{"formula": "trigonal Cd1 F6 Rb1 Sb1", "sg": "P312, #149", "xc": "DFT-PBEsol", "remark": "doubtful", "harmonic mean of the directional hole effective masses [mₑ]": 5.244}
{"formula": "wurtzite GaN", "sg": "P63mc", "case": "+2.4% uniaxial strain along [11-20], other dimensions held", "xc": "GFN1-xTB (tight binding)", "strain-induced change in total energy [meV per atom]": 3.948, "uniaxial stress (+ tensile, − compressive) [GPa]": 3.982}
{"formula": "rhombohedral Au3 In4", "sg": "R-3m, #166", "xc": "OFR2", "remark": "doubtful: it includes the strain energy of another functional's geometry", "ΔH_f [eV per atom]": -0.2}
{"formula": "hexagonal N2 Nb4 S1 Sn1", "sg": "P-6m2, #187", "xc": "DFT (r2SCAN)", "ΔH_f [eV per atom]": -0.8}
{"formula": "hexagonal Al1 As3 Ni4", "sg": "P-6m2, #187", "xc": "PET-OMat-S (machine-learned potential)", "volume per atom [Å3/atom]": 14}
{"formula": "K2HgSiSe4", "sg": "I-42m", "xc": "HSE06+BSE", "ground-state direct-exciton binding energy [eV]": 0.492, "lowest bright exciton energy [eV]": 2.332}
{"formula": "cubic C1 Hf4", "sg": "Pm-3m, #221", "xc": "DFT (r2SCAN)", "remark": "doubtful", "density of states within about 0.2 eV of the Fermi energy [states/eV per atom]": 1.206}
{"formula": "rhombohedral Mg2 N1 Sb1", "sg": "R-3m, #166", "case": "keeping the Mg2BiN lattice", "xc": "DFT-PBEsol", "density of states within about 0.2 eV of the Fermi energy [states/eV per atom]": 0.138}
{"formula": "SrO2", "sg": "Cmcm", "case": "-1% biaxial strain in the (001) plane", "xc": "DFT-PBEsol", "ε(0)": 7}
{"formula": "trigonal Ba1 F6 Fe1 In1", "sg": "P3m1, #156", "xc": "DFT-PBEsol", "volume per atom [Å3/atom]": 15}
{"formula": "orthorhombic Br3 Cu1 Fr4", "sg": "Cmmm, #65", "xc": "DFT (r2SCAN)", "mean clamped-ion dielectric constant": 2.965, "orientationally averaged refractive index in the long-wavelength limit": 1.722}
{"formula": "triclinic Ge7 Si4 Sn1", "sg": "P1, #1", "xc": "DFT (r2SCAN)", "ΔH_f [eV per atom]": 0.0}